Calculated properties

When CoCr6Ru (Pm-3) is calculated with optB88-vdW (remark: doubtful: it includes the strain energy of another functional's geometry), the enthalpy of mixing ΔH_mix from the Pm-3n end members Cr3Ru and Cr3Co is 8.306 meV atom⁻¹.